1. orthorhombic SrLaCuO4 (Cmmm, No. 65): WC (remark: doubtful: it includes the strain energy of another functional's geometry) energy relative to the I4mm ordering -0.448 meV per atom
2. orthorhombic HfTiNbN3 (Cmmm, No. 65): r2SCAN (remark: doubtful: it includes the strain energy of another functional's geometry) energy relative to the I4mm ordering 12.05 meV per atom